Within HSE06 ΔSCF on r²SCAN+rVV10 geometries, a surface Hf atom (bonded to 6 O, and to Cl of the adsorbate; 1.9 Å below the adsorbate-free surface's top heavy atom; one of 2 alike) beside reacted SiCl4 (split into Cl3Si (on Hf and O) and Cl (with no bond to the surface)) on (-111)-oriented monoclinic HfO2 with a hydroxylated surface holding 2.3 terminal OH, 2.3 bridged OH and 2.3 H2O per square nanometre (adsorbed at an areal density of 0.76/nm²) (remark: its lab check passed, but had no case like this; its calibration, in a metal, may not carry over; other products may be lower; less sure for a transition metal in a compound) is found to have a core-level Hf 4f7/2 binding energy (from the vacuum level of the adsorbate-free surface, calibrated to one measured line) of 21.11 eV.